Crystal, Case, Functional, Remark, Molecular adsorption energy (negative if bound) [eV]
bare W(110), "trimethylaluminium adsorbed, 1.13 nm² cell", r²SCAN+rVV10, -, -2.26
a-SiO2 slab with 4.1 surface OH per nm², "WF6 adsorbed on a full inhibitor layer of (dimethylamino)trimethylsilane (bound by SiMe3(NMe2) + H* → SiC3H9* + C2H7N; 2.8 per nm²), 1.45 nm² cell", optB88-vdW//r²SCAN+rVV10, not checked against measurements; one patch of a glass that a learned potential made; the slab has a lower form, -0.43
amorphous Al2O3 with 7.2 OH per nm², "MoO2Cl2 adsorbed on a full inhibitor layer of 1-octanethiol (bound by OctSH + OH* → C8H17S* + H2O; 4.5 per nm²), 1.11 nm² cell", rev-vdW-DF2//r²SCAN+rVV10, not checked against measurements; one patch of a glass that a learned potential made; the slab has a lower form, -0.32
bare a-HfO2, "tetrakis(ethylmethylamido)hafnium adsorbed, 1.19 nm² cell", optB88-vdW//r²SCAN+rVV10, not checked against measurements; crowded by its periodic images; one patch of a glass that a learned potential made; the adsorbed molecule has a nearly broken bond, -3.57
clean Ru(0001), "trichloro(cyclopentadienyl)hafnium adsorbed on a full inhibitor layer of (dimethylamino)trimethylsilane (bound by SiMe3(NMe2) → SiC5H14N* + ½ H2; 1.9 per nm²), less one molecule per cell,, 1.57 nm² cell", optB88-vdW//r²SCAN+rVV10, not checked against measurements, -2.46
amorphous Si3N4 with 4.3 NH2 and 4.3 NH per nm², "MoO2Cl2 adsorbed on a full inhibitor layer of CF3COOH (bound by CF3COOH + NH2* → C2O2F3* + NH3; 3.4 per nm²), 1.16 nm² cell", HSE06-D3(BJ)//r²SCAN+rVV10, not checked against measurements; one patch of a glass that a learned potential made; the slab has a lower form, -0.84
clean Mo(110), "MoO2Cl2 adsorbed on a full inhibitor layer of benzotriazole (bound by benzotriazole → C6H5N3*; 2.0 per nm²), 1.54 nm² cell", r²SCAN+rVV10, not checked against measurements, -3.21
clean Cu(111), "HfCl4 adsorbed on a full inhibitor layer of 1-octanethiol (bound by OctSH → C8H17S* + ½ H2; 6.1 per nm²), less one molecule per cell,, 1.48 nm² cell", r²SCAN+rVV10, not checked against measurements, -0.47
clean TiN(100), "bis(ethylcyclopentadienyl)ruthenium adsorbed on a full inhibitor layer of butylamine (bound by BuNH2 → C4H10N* + ½ H2; 5.6 per nm²), 1.78 nm² cell", optB88-vdW//r²SCAN+rVV10, not checked against measurements; its electronic state is in doubt, -0.65